Computed values

single platinum adatom at a close-packed step of Mo(110) by RPBE (remark: the same calculation in r2SCAN+rVV10 missed its lab check on barriers) -> hopping activation energy on the upper side of the step, on the terrace 0.528 eV, barrier to adatom hopping along the ascending step edge, on the lower terrace side 0.386 eV, hopping barrier for interlayer transport down the step, measured from the upper-edge site 0.565 eV, ΔEES for the hopping mechanism, ETS(descent) − ETS(terrace) 0.151 eV, Eex for descent of the step (from the upper edge) 0.891 eV, excess energy of the exchange-descent transition state over the terrace-diffusion transition state 0.477 eV